Computed values

Q: What does r2SCAN+rVV10 give for SnCa2GeTe4 (Cm)?
A: The cell volume per atom is 31.4 Å^3/atom.

Q: What does r2SCAN+rVV10 give for AlZnSbTe (R3m)?
A: The LTC in the direction of easiest heat flow at 300 K from the phonon Boltzmann equation at the r2SCAN level is 16.90 W/(m·K).

Q: What does Boltzmann equation in PET-MAD, on a structure that the potential relaxed and DFT didn't, with Y's mass set to 138.9 give for GaYB2O6 (R-3) (temperature: 300, mass of: Y, mass: 138.9)?
A: The average lattice thermal conductivity at 300 K from the Boltzmann transport equation (machine-learned potential, mass of one element changed) is 7.24 W/(m·K), the lattice thermal conductivity along the most conductive direction at 300 K from the Boltzmann transport equation (machine-learned potential, atomic mass of one element changed) is 7.81 W/(m·K), the phonon thermal conductivity κ_ph in the lowest-κ direction at 300 K, from the Boltzmann equation with an ML potential and a modified mass for one element is 6.96 W/(m·K), the MLIP-BTE phonon thermal conductivity anisotropy factor (highest/lowest direction) at 300 K with one element's atomic mass modified is 1.12, the directionally averaged lattice thermal conductivity of the isotopically pure crystal at 300 K from the Boltzmann transport equation using a machine-learned interatomic potential, with a modified mass for one element is 7.32 W/(m·K) and the average phonon linewidth-to-frequency ratio at 300 K from the Boltzmann transport equation using a machine-learned potential with the mass of one element altered is 1.94 %.

Q: What does r2SCAN+rVV10, from the Fermi surface give for Ge4S5 (I4/m)?
A: The average plasma frequency ω_p is 4.27 eV.

Task: estimate the r2SCAN, quasi-harmonic to first order result for Er2SiO4Se (Pbcm).
Answer: r²SCAN orientation-averaged coefficient of linear thermal expansion at 300 K 8.7 ppm/°C, linear thermal expansivity α averaged from 300 K to 1000 K using the r2SCAN meta-GGA 9.9 ppm/°C, average Grüneisen parameter at 300 K (r2SCAN) 1.38 and (∂P/∂T)_V at 300 K (r2SCAN) 3.16 MPa/K

Q: What does r2SCAN+U, harmonic give for V2AgKTe2O12 (Cc)?
A: The lowest ω_opt(Γ) (r2SCAN+U, < 0 if imaginary) is 46 1/cm, the r2SCAN+U wavenumber of the highest optical mode at Γ excluding the non-analytical term is 1012 1/cm, the lowest phonon frequency at cell-doubling wave vectors (r2SCAN+U, negative if imaginary) is 41 1/cm, the frequency of the most unstable phonon mode from r²SCAN+U (negative, or 0 if all modes are stable) is 0 1/cm, the upper limit of the r²SCAN+U phonon spectrum is 1015 1/cm and the mean phonon wavenumber at the r²SCAN+U level is 374 1/cm.

Q: What does PBEsol, with the gap widened to HSE06's give for Bi2BaO6 (P-31m)?
A: The electronic part of the relative permittivity after widening the bandgap to that of HSE06 is 3.8 and the static dielectric constant with the band gap corrected to the HSE06 value is 12.1.

Task: estimate the isotropic Eliashberg theory in r2SCAN result for ZrHfN2 (I4_1/amd).
Answer: superconducting T_c within the isotropic approximation to Eliashberg theory 12.4 K

Task: estimate the r2SCAN+U result for Cu4PbSrO4 (P2_1/c).
Answer: bulk modulus B 57 GPa

Q: What does DFT (r2SCAN) give for Ba2HgTaO6 (Fm-3m)?
A: The root mean square Fermi velocity is 4.64 10⁵ m/s.

Task: estimate the DFT (r2SCAN) result for gadolinium zirconate pyrochlore.
Answer: net spin moment 0.00 μB per atom

Task: estimate the r2SCAN+rVV10 result for ZnHgPt (Pmmm).
Answer: density 13.18 g/cm3, cohesive energy E_c 3.11 eV/atom and density of states at the Fermi energy 0.256 per eV per atom

Q: What does r2SCAN+rVV10 with the gap of G0W0 from r2SCAN, with independent particles give for PbCa3Te4 (Pm-3m) (gap: G0W0, wavelength: 248, period: 100, width: 30, height: 150)?
A: The film n at 248 nm is 2.76 and the extinction coefficient κ of the film at a wavelength of 248 nm is 1.84.

Task: estimate the r2SCAN+rVV10 result for CdI2-type iridium ditelluride.
Answer: density 10.17 g/cm3, cohesive energy E_c 4.51 eV/atom and density of states at the Fermi energy 0.566 per eV per atom
In experiments on it, the density is 10.3 g/cm³ (X-ray density).

Task: estimate the hybrid DFT (HSE06) result for Cd2PI (P2_12_12_1).
Answer: calculated direct band gap 2.16 eV and calculated electronic band gap E_g with SOC included 2.08 eV

Task: estimate the hybrid DFT (HSE06) result for SnGeO4 (I4_1md) (temperature: 300).
Answer: phonon thermal conductivity in the direction of highest conductivity at 300 K from HSE06 Boltzmann transport calculations 24.75 W/(m·K), direction-averaged LTC in the isotopically pure limit at 300 K (phonon BTE at the HSE06 level) 18.04 W/(m·K), 4-phonon scattering normalised by total scattering for heat-transporting modes at 300 K (phonon Boltzmann equation, HSE06 hybrid DFT) 4.8 %, mean free path above which phonons carry half of the heat at 300 K (Boltzmann transport, HSE06) 47.4 nm, κ_ph(300 K) along a from HSE06 Boltzmann transport calculations 13.98 W/(m·K) and κ_ph,b (300 K, HSE06 BTE) 13.98 W/(m·K)

Task: estimate the r2SCAN+rVV10 result for ZrMgTe2 (P6_3/mmc).
Answer: density 6.20 g/cm3, decomposition energy ΔE_d (compound minus competing phases) 163 meV atom⁻¹, cohesive energy E_c 4.09 eV/atom and density of states at the Fermi energy 0.08 per eV per atom

Task: estimate the DFT (r2SCAN) result for zinc metaborate (ZnB2O4) (I-4) (temperature: 300).
Answer: LTC in the direction of easiest heat flow at 300 K from the phonon Boltzmann equation at the r2SCAN level 28.94 W/(m·K), direction-averaged phonon thermal conductivity of the isotopically pure crystal at 300 K from the Boltzmann transport equation with r2SCAN 29.72 W/(m·K), proportion of heat-carrying phonon scattering due to four-phonon interactions in an r2SCAN BTE calculation at 300 K 4.1 %, MFP below which phonons contribute 50% of κ_lat at 300 K (r²SCAN, BTE) 233.0 nm, lattice thermal conductivity along the a axis at 300 K from the Boltzmann transport equation with r2SCAN 28.16 W/(m·K) and b-axis κ_l at T = 300 K obtained by solving the BTE with the r²SCAN functional 28.16 W/(m·K)

Task: estimate the r2SCAN+U result for RhCrF6 (R32).
Answer: E_f -2.43 eV/atom

Q: What does HSE06+D3 give for zinc azide (Zn(N3)2) (P2_1/c)?
A: The net spin moment is 0.00 μB per atom.

Task: estimate the DFT (r2SCAN) result for TiLaSrN3 (C2/c).
Answer: cell volume per atom 16.4 Å^3/atom

Q: What does r2SCAN+U give for MnBeO2 (I-42d)?
A: The bulk modulus B is 164 GPa.

Task: estimate the DFT (r2SCAN) result for half-Heusler InLiGe.
Answer: net spin moment 0.00 μB per atom

Task: estimate the HSE06, with r2SCAN's spin-orbit correction result for BaCd4Se2S3 (P-4m2) (wavelength: 355, thickness: 2000, diameter: 80, bias: 5, gap: HSE06, bands: semilocal).
Answer: calculated photodiode band gap 2.10 eV

Task: estimate the Boltzmann equation in r2SCAN+rVV10 result for Sn3Co4YSb9 (R3) (temperature: 300).
Answer: Tr(κ_L)/3 at 300 K from DFT (r2SCAN) and the Boltzmann transport equation 0.84 W/(m·K), minimum over directions of the lattice thermal conductivity κ_l at 300 K from r2SCAN Boltzmann transport 0.81 W/(m·K), lattice thermal conductivity anisotropy ratio κ_max/κ_min at 300 K (BTE, r2SCAN) 1.06, r2SCAN BTE mode-averaged phonon linewidth normalized by frequency at 300 K 2.59 % and ratio of coherence conductivity κ_c to total lattice thermal conductivity κ_L at 300 K (BTE with the r2SCAN functional) 27.43 %

Q: What does DFT (r2SCAN) give for Pd2RhMn3 (C2/m) (remark: the magnetic order is undecided)?
A: The largest atomic magnetic moment is 4.10 Bohr magnetons, the magnetic polarization J is 0.00 T, the magnitude of the spin polarization at the Fermi level is 0.00 % and the lowest energy among non-FM spin configurations, referenced to FM is -63 meV per magnetic atom.

Task: estimate the AMSET (r2SCAN's bands fitted to HSE06's, with spin-orbit coupling) result for TlCu2TaTe4 (C2) (temperature: 600, bands: hse06, carriers: holes, doping: 19).
Answer: μ_h (AMSET, 600 K) 6 cm²/Vs, second-best-axis μ_p at 600 K computed with AMSET 7 cm²/Vs, relative contribution of polar optical phonons to hole scattering in the pure crystal at 600 K 98 %, inverse hole lifetime due to polar phonons in the impurity-free crystal at 600 K 284.5 per ps, AMSET carrier mobility at a p-type doping level of 10¹⁹ cm⁻³ and T = 600 K 14 cm²/Vs and p-type conductivity at p = 10¹⁹ cm⁻³ and 600 K (AMSET) 22 S/cm

Task: estimate the DFT (r2SCAN) result for Al4NiLiAs2 (R-3m).
Answer: E_f -0.59 eV/atom

Task: estimate the r2SCAN+rVV10 result for GaDyTe (P-3m1).
Answer: cell volume per atom 28.3 Å^3/atom

Q: What does r2SCAN with the coupling to phonons give for BeScB2 (Cmcm) (spin-orbit: if heavy)?
A: The Sommerfeld constant from r2SCAN with any spin-orbit coupling correction included is 2.43 mJ/(mol K²).

Task: estimate the DFT (r2SCAN) result for Al2ScLuO6 (Pmc2_1).
Answer: bulk modulus B 225 GPa

Q: What does DFT (r2SCAN) give for Y3CCl (C2/m)?
A: The shear modulus μ is 46 GPa and the modulus of elasticity is 114 GPa.